First-principles data

## Cu₂PtLa [R3m, #160], at the lattice parameters of LaNiCu₂
HSE06 hybrid DFT results
remark: without LO-TO splitting
top optical phonon: 241 cm⁻¹

## CuLiFrPo₂ [I-4m2, #119]
HISS results
volume: 32.6 Å³ per atom

## NbSi₃C₃Sn [Pm, #6]
PET-OMAD-S (machine-learned potential) results
shear modulus (Hill average): 77.49 GPa
Young's modulus (Hill average): 190.6 GPa
Poisson's ratio (Hill average): 0.230
longitudinal speed of sound in a polycrystal: 6.674 km/s
transverse speed of sound in a polycrystal: 3.953 km/s
elastic Debye temperature: 542.2 K

## RhAgTe₂ [R-3m, #166]
r2SCAN meta-GGA results
energy of formation: -0.24 eV per atom

## Zr₃Ge₃Ta₂C₂ [Fmmm, #69]
OFR2 results
remark: doubtful: the cell and its end members may not have kept one structure
energy of mixing from Zr3TaC and Ge3TaC in the Pm-3m structure: -111.1 meV/atom

## IrTaSi [F-43m, #216]
AM05 results
hole mass (harmonic mean over directions): 0.682 m_e

## CsFrAt₂ [P4/mmm, #123], +1.6% (001) biaxial strain, out-of-plane dimension fixed
r2SCAN meta-GGA results
calculated smallest direct gap: 3.218 eV

## Ni₂NbMg [P4/mmm, #123]
HSEsol results
volume: 13.4 Å³ per atom

## SnSiC [Cm]
DFT (PBEsol) results
volume: 16.6 Å³ per atom

## PbRb₂Se₂O₈ [R-3m, #166]
EV93 results
mean electronic relative permittivity: 3.037
long-wavelength refractive index (mean over directions): 1.743
birefringence (extraordinary less ordinary index): -0.091

## RhLiRbCsBr₆ [P3m1, #156], +1.5% biaxial strain parallel to (11-20)
DFT (PBEsol) results
static permittivity: 8.4

## Zr₂Ta [P6/mmm, #191]
r2SCAN+D3(BJ)-ATM results
density of states within about 0.2 eV of the Fermi level: 1.166 states/eV per atom
mean Fermi velocity: 3.493 10⁵ m/s